Calculated properties

We ran LAK on r²SCAN geometries on an O atom (neighbours Zn at 1.97 Å (which has 2 O), Zn at 2.01 Å (4 O), In at 2.20 Å (6 O), In at 2.23 Å (6 O); 2.42 Å from the defect) at an O vacancy holding one H (charge -1; as H on metal; the missing O was bonded to 1 Ga and 2 Zn; nearest metals Ga at 1.7 Å, Zn at 1.9 Å, Zn at 2.1 Å, Ga at 3.2 Å and Ga at 3.6 Å) in amorphous InGaZnO4 (remark: such values missed their lab check; a learned potential made the glass; it may ionize in a larger cell; metals trap two of the electrons, and in HSE06 such forms are almost never as stable as charge +1) and found that its electric quadrupole coupling constant C_Q of the O-17 nucleus is 2.88 MHz and its quadrupolar asymmetry parameter η_Q is 0.31.